Calculated properties

formula  symmetry  case  theory  remark  result
gaseous TiF2⁻  -  doublet, anion of: titanium difluoride  ωB97X-D3(BJ)  -  distance from the titanium centre to a ligand fluorine atom 1.857 Å; F-Ti-F bond angle 178 deg
hexagonal ZnCaSi  P63/mmc  cell and coordinates from the r²SCAN meta-GGA  LAK + Boltzmann transport with a constant mean free path  the same calculation in r2SCAN missed its lab check; the mean Hall coefficient's sign depends on the scattering that is assumed  ordinary low-field Hall coefficient RH for B ∥ a at 295 K (negative for electrons) -105 ×10⁻¹⁰ m³/C; weak-field ordinary Hall constant at 295 K for a c-axis field (positive if hole-like) 75.9 ×10⁻¹⁰ m³/C; direction-averaged initial slope dρ_H/dB of the ordinary Hall resistivity at 295 K (negative if electron-like) -44.6 ×10⁻¹⁰ m³/C
monoclinic HfO2  P21/c  V_{O}-V_{O} pair, charge-state-specific ground-state geometry  HSE06 hybrid DFT  the pair may not be bound; not checked against measurements  relaxation volume in charge state +3 with the Fermi level at the valence band maximum 0.2 Å3; Ω_rel for q = +3 with EF at the conduction-band minimum 0.4 Å3
aqueous conversion of [NbOF3(OH)2]²⁻ (octahedral, singlet) to [NbO2F3]²⁻ (trigonal bipyramidal, singlet)  -  balanced with H2O(l)  PBE0-D3(BJ)/SMD//B3LYP-D4 with no outer waters  not checked against measurements  standard free energy change ΔG° at 25 °C 2.8 kJ/mol
β-Si3N4(0001) with 6.0 NH2 and 6.0 NH per nm²  -  reaction N-H* + RuCp2 → N-Ru(C5H5)* + CpH (first ligand exchange), 1.50 nm² cell  ωB97M-V//r2SCAN+rVV10  r2SCAN+rVV10 missed its lab check on barriers  activation barrier relative to the adsorbed state 3.06 eV; ΔETS with reactants at infinite separation as reference 2.43 eV; reverse barrier from the adsorbed products 0.76 eV; ΔE‡_overall, largest rise from any state to a subsequent one, desorption step included 3.45 eV
Ge(SiH3)2(OH)-H + CH3CO3H reaction in water (Ge-H bond oxidation, SiGe cluster model)  -  oxidation by a one-step mechanism, 1 mol dm⁻³ etchant, 3 explicit water molecules added  ωB97M-V/SMD//B3LYP-D4  this method missed its lab check; B3LYP-D4 and ωB97M-V disagree, so the saddle may be misplaced; probably too high, as this functional overestimates saddles with a long O-O bond; ωB97M-V's barriers for Ge and SiGe are far above those from measured etch rates  Δ‡G at 25 °C (greatest increase from the reactants or any preceding local minimum) 126.6 kJ/mol; base-10 logarithm of the per-bond Eyring rate in s⁻¹ at 25 °C and an etchant concentration of 1 mol L⁻¹ -9.4; dilute-limit log k at 25 °C (k = second-order Eyring rate constant per bond in M⁻¹ s⁻¹) -9.4
H-passivated Si(001)-2×1  -  band of the antisymmetric B-H stretch of BH2 bonded to two Si (one mode per cell) at the reacting site after the step BH3(g) + H* → BH2* + H2(g) (at a surface Si atom), cell area 2.4 nm²  r2SCAN+rVV10  the product may have lower forms  harmonic frequency 2541 1/cm; band position with Morse anharmonic correction 2437 1/cm; harmonic frequency of the deuterated isotopologue (D replacing H) 1897 1/cm
amorphous indium gallium zinc oxide with an atomic ratio of In:Ga:Zn = 1:3:2  -  O atom (bonded to 3 Ga; 3.77 Å from the defect) at interstitial H (charge -1; as a hydroxyl; nearest metals Ga at 2.4 Å, Zn at 2.5 Å, In at 3.1 Å, Ga at 3.4 Å and Zn at 3.7 Å)  r2SCAN meta-GGA  such values missed their lab check; a learned potential made the glass; it may ionize in a larger cell; metals trap two of the electrons, and in HSE06 such forms are almost never as stable as charge +1  ¹⁷O NMR quadrupolar coupling parameter C_Q 5.85 MHz; quadrupole asymmetry parameter η 0.20
bare Ru(0001) slab  -  tetrakis(dimethylamido)molybdenum adsorbed, 1.01 nm² supercell  r2SCAN+rVV10  crowded by its periodic images  Δμ per cell on adsorption (positive for positive end outward) 1.12 e Å; adsorption-induced change in work function, ΔW -2.04 eV; ZPVE contribution to the adsorption energy 0.03 eV; adsorption entropy from harmonic vibrational frequencies at 250 °C and 1 bar -286 J/(mol K)
aqueous conversion of [Zn(H2O)6]²⁺ (octahedral, singlet) to [Zn(H2O)5]²⁺ (trigonal bipyramidal, singlet)  -  balanced with H2O(l)  LC-ωPBE-D3(BJ)/SMD//B3LYP-D4 with no outer waters  not checked against measurements  standard free energy change ΔG° at 25 °C 10.0 kJ/mol
the gas-phase abstraction Al(CH3)2Cl + H → Al(CH3)2 + HCl  -  -  PW6B95-D3(BJ)//ωB97X-D3(BJ)  the same calculation in ωB97M-V missed its lab check on activation energies; the saddle lies below the separated products  activation enthalpy at 298 K relative to the separated reactants on the doublet surface 66.3 kJ/mol
Rh(211) with adsorbed SiC  -  -  rev-vdW-DF2  -  minimum adsorbate–surface C–Rh distance 1.94 Å; minimum adsorbate–surface Si–Rh distance 2.41 Å; d_C–Si of the adsorbed species 1.96 Å